Simulation summary

Task: estimate the r2SCAN-D4/SMD//B3LYP-D4 result for the aqueous cleavage of the Si-N bond of Si(OSiH3)(NH2)2-NHSiH3 (a cluster model of silicon oxynitride) by H3PO4 with H3O⁺ (3 further explicit waters, etchant at 1 mol/L, its parts already together, associative path) (remark: this method missed its lab check).
Answer: Gibbs energy of the sixth intermediate relative to the separated reactants (adduct, 25 °C) -107.0 kJ/mol, Gibbs energy of the seventh transition state relative to the separated reactants (Si-N breaks, 25 °C) -71.7 kJ/mol and Gibbs energy of the product complex relative to the separated reactants (25 °C) -125.2 kJ/mol